## theta-Al2O3 (space group C2/m), vacancy of O, charge -1, spin 1/2, on the O site with 3 Al at a mean 1.79 Å, about Cs symmetry, nucleus: O with 4 Al at 1.79 to 2.07 Å, 2.07 Å from the atom with the most spin, mean of 2 alike
r²SCAN on HSE06 geometries results
oxygen-17 quadrupole coupling constant (QCC): -1.09 MHz
spin-up minus spin-down electron count in the atom's Voronoi cell: 0.031 electrons

## monoclinic HfO2 (space group P21/c), C on O's site next to C on O's site, charge +1, spin 1/2, on the O site with 3 Hf at a mean 2.08 Å and the O site with 3 Hf at a mean 2.08 Å, about C1 symmetry, nucleus: O with 4 Hf at 2.13 to 2.30 Å, 2.73 Å from the atom with the most spin
r²SCAN on HSE06 geometries results
oxygen-17 quadrupole coupling constant (QCC): -0.91 MHz
spin-up minus spin-down electron count in the atom's Voronoi cell: 0.017 electrons